Computed values

compound, system, theory, remark, result
interstitial H in amorphous In-Ga-Zn oxide (In:Ga:Zn = 1:3:2), "Fermi level at the conduction band minimum, against ½H2", HSE06 (relaxed in HSE06), a learned potential made the glass; not checked against measurements, "standard deviation over sites of the formation energy (charge +1) 0.22 eV; standard deviation over sites of the formation energy (charge -1, counting only the hydride at -1) 0.21 eV"
one hydrogen atom at an oxygen vacancy site in a-InGaZnO4 (cooling rate of 270 K/ps), "EF at the CBM, chemical potentials referenced to ½O2 and ½H2", HISS, a learned potential made the glass; not checked against measurements, standard deviation over sites of the formation energy (charge +1) 0.48 eV
O vacancy in amorphous In–Ga–Zn–O with a cation ratio In:Ga:Zn of 5:1:3, "EF − E_CBM = 0, Δμ = 0 with respect to ½O2", HSE06, a learned potential made the glass; not checked against measurements, standard deviation over sites of the formation energy (charge +2) 0.56 eV
Cl_O defect in a-In-Ga-Zn-O with a cation ratio of In:Ga:Zn = 3:1:1, "EF at the CBM, chemical potentials referenced to ½Cl2 and ½O2", HISS, a learned potential made the glass; not checked against measurements; some sites trap no further electrons, standard deviation over sites of the formation energy (charge +1) 0.71 eV